When rhombohedral ordered Bi₂Te₂.₅S₀.₅ in R-3m is calculated with r²SCAN, the crystallographic density D_x is 7.18 g/cm3, the decomposition energy (negative if stable) is 3 meV per atom and the cohesive energy E_c is 2.64 eV/atom.